First-principles data

Formula  Space group  Theory  Result
Sr3Pd2  R-3  r²SCAN  Sr-4d N(E_F) per eV per Sr atom 0.39; Pd-4d N(E_F) per eV per Pd atom 0.073
ScZn  Pnma  r²SCAN  Sc-3d N(E_F) per eV per Sc atom 1.29; Zn-3d N(E_F) per eV per Zn atom 0.024